Computed values

* Ag2Pd2Ni (P2/m): GGA-PBEsol average distance between Pd and its 12 nearest neighbours 2.759 Å, average distance between Ag and its 12 nearest neighbours 2.761 Å
* hexagonal HfTi2 (P6/mmm, hexagonal): HSE electronic DOS in a window of about ±0.2 eV centered on the Fermi energy 0.502 states/eV per atom, mean Fermi speed 2.272 10⁵ m/s
* monoclinic Ag2PtCuAl2 (C2, monoclinic), on the lattice of Ir2PtCuAl2: r²SCAN average nearest-neighbor distance 2.538 Å, average of the 12 shortest interatomic distances from the Ag site 2.742 Å
* trigonal CsLaPbF6 (P3, trigonal): r2SCANh cell volume per atom 17.1 Å³/atom